La6MoSe12 (R-3) by hybrid DFT (HSE06) -> mean atomic volume 30 Å³ per atom
LuGaB2O6 (R-3) by DFT (r2SCAN) -> mean atomic volume 10 Å³ per atom
Sn3PbSi2 (Imm2) by HISS -> mean atomic volume 30 Å³ per atom
YCuAg3Zn2 (Fmm2) by DFT (r2SCAN) -> mean atomic volume 17 Å³ per atom